Calculated properties

We ran HISS on N on O's site next to a vacancy of Ga in β-Ga2O3 [C2/m] (on the Ga site with 4 O neighbours at a mean 1.84 Å and the O site with 3 Ga neighbours at a mean 1.87 Å, net spin 1 μB at charge -1 and 0 μB at charge -2, in a metastable form at charge -1) (remark: one charge is never the lowest (negative U); such values missed their lab check) and found that its vertical emission energy for radiative capture of an electron by the defect in charge state -1 is 0.52 eV and its vertical defect-to-conduction-band transition energy, initial charge -2 is 4.18 eV.